At the DFT (PBEsol) level, Ge1 S3 Sc5 Se2 in No. 12 shows a bulk elastic modulus of 79 GPa.
At the r2SCAN+SOC level, tungsten diphosphide (WP2) in No. 12 shows a N(E) within ~0.4 eV of EF of 0.298 states/eV per atom.
According to DFT (PBEsol), As1 Ga8 N1 P4 Sb2 in No. 8 has a N(E) within ~0.4 eV of EF of 0.109 states/eV per atom and a mixing enthalpy with respect to P3m1 Ga4P2AsSb and P3m1 Ga4P2NSb of -9.738 meV per atom.
At the HSE06 hybrid DFT level, CaLa2AgAu5 in Amm2 shows a calculated bandgap of 0.0 eV.
According to DFT (PBEsol), dihafnium silicide (Hf2Si) in No. 189 has a N(E) within ~0.2 eV of EF of 0.442 states/eV per atom.
According to HSE06+D3(BJ), Al1 Ga3 Sn4 Te4 in No. 6 has a mixing enthalpy with respect to R-3m GaSnTe and R-3m AlSnTe of -1.101 meV per atom.
According to HSE12, a (010)-oriented Cl2 K1 surface in No. 12 (8.6 Å film) has a conduction band minimum below the vacuum level of 3.1 eV.
At the r2SCAN meta-GGA level, a (10-10)-oriented In1 Ti5 surface in No. 189 (13.1 Å film) shows a N(E) within ~0.2 eV of EF of 1.231 states/eV per atom.
According to WC, a (001)-oriented Mg1 Sc1 Zn3 surface in No. 63 (4.3 Å film) has a vacuum work function of 4.0 eV.
According to OFR2, a neutral Sr-on-Na antisite defect (site 1 of 2) in Cl6 Na2 Sn1 Sr1 in No. 146 (30-atom cell, from the pure elements) (remark: doubtful: it includes the strain energy of another functional's geometry) has a formation energy of -0.9 eV.
According to DFT (PBEsol), Co2 Sc2 Zn1 in No. 71 (remark: without LO-TO splitting) has a highest Γ-point phonon frequency of 277 1/cm.
At the HSE06 hybrid DFT level, Sb substituting for Te (4-fold site) in K2Te5 in C2/m (1 in 20) (remark: doubtful: the moment doesn't fit the electron count, so bands are partly filled on this k-mesh) shows a calculated largest energy gap near the Fermi level of 0.741 eV, a calculated HOMO-LUMO gap of 0.000 eV, a net magnetic moment of the simulation cell (spin only) of 0.750 Bohr magnetons and a max. atomic spin moment ms of 0.165 Bohr magnetons.
According to HSEsol, the (110) surface of Mg4La2PtAg in Amm2 (7.8 Å film) has a vacuum work function of 3.5 eV.
According to r2SCAN meta-GGA, Nb14ZnSn in P4/mmm has a N(E) within ~0.4 eV of EF of 1.012 states/eV per atom.
At the r2SCAN meta-GGA level, Al3 As4 Ga4 In1 Sb4 in No. 8 shows a V/N of 27 Å3/atom.
At the DFT (PBEsol) level, Ga2AlB2P5 in Cm shows a heat of formation of -0.3 eV per atom.
According to r2SCAN+D4, Mg1 Se4 Te1 Zn4 in No. 44 has a CBM effective mass of 0.14 m₀.
At the r2SCAN meta-GGA level, HfZr5AlAs2 in Amm2 shows a mean separation ⟨d⟩ between hafnium and its 11 closest neighbors of 3.105 Å.
At the HSE06 hybrid DFT level, a neutral O self-interstitial in Mn2 O3 Ra1 in No. 12 (36-atom cell) shows a largest atomic shift in the host crystal of 0.681 Å.
At the r2SCAN meta-GGA level, the (11-20) surface of Hg2Zn3Se3Te2 in R3m (6.3 Å film) shows a conduction band minimum below the vacuum level of 4.0 eV.
According to PET-OMat-S (machine-learned potential), Hf1 Mg3 Pd4 in No. 123 has a bulk elastic modulus of 94 GPa.
According to DFT (PBEsol), Cu1 Ir1 Ni3 Ta1 in No. 160 has a heat of formation of -0.3 eV per atom.
At the PET-OMat-S (machine-learned potential) level, a neutral Sc-site vacancy (3-fold site) in C2 Sc3 in No. 164 (35-atom cell, C-rich) shows a formation energy of 3.8 eV.
According to HSE06 hybrid DFT, a freestanding sheet of Ga1 In3 Se4 has a calculated bandgap of 2.3 eV.